DFT results

We ran r2SCAN+D3(BJ) on Hf3VS4Se4 (Pm) and found that its enthalpy of formation is -1.5 eV/atom.
When ordered ZrW0.5Mo0.5Cr (C2/m, no. 12) is calculated with r²SCAN, the enthalpy of formation is 0.0 eV/atom.
We ran r2SCAN+SOC on Sc2HfPd3Ge3 (Amm2, no. 38) (remark: doubtful: it includes the strain energy of another functional's geometry) and found that its enthalpy of formation is -0.9 eV/atom.
We ran r²SCAN on LaCo2SiN (Cmcm, no. 63) and found that its enthalpy of formation is -0.7 eV/atom.